Calculated properties

Compound	Space group	Case	experiment	Functional	Computed smallest direct band-gap energy E$_{g}$,dir [eV]
paraelectric rubidium dihydrogen phosphate	I-42d	-	-	GGA-PBEsol	5.60
B1 potassium hydride	-	-	-	HSE	4.50
Al2SiO4(OH)2	Pnma	-	-	r²SCANh	7.40
orthorhombic CsYZnSe$_{3}$	Cmcm	using the r2SCAN-rVV10 relaxed structure	band gap = 2.41 eV (orthorhombic, single crystal, (010) face)	CAM-B3LYP	5.79
orthorhombic zinc silicon nitride	Pna2$_{1}$	r2SCAN-optimized structure	-	B3LYP	5.64
orthorhombic perovskite sodium manganese trifluoride	-	-	-	rVV10	2.04
orthorhombic BaSn$_{2}$S$_{5}$	Pccn	-	-	revPBE	1.70
hexagonal La$_{3}$CuGeSe$_{7}$	P6$_{3}$	using the r2SCAN-rVV10 relaxed structure	band gap = 2.0 eV (hexagonal, approximate value)	HSE06 with spin-orbit coupling	2.11